Computed values

Pt3CoFe2 (space group P2/m) by EAM (force field) → bulk modulus 220 GPa
Al3Ga4N7 (space group R3m) by PET-OMat-S (machine-learned potential) → bulk modulus 214 GPa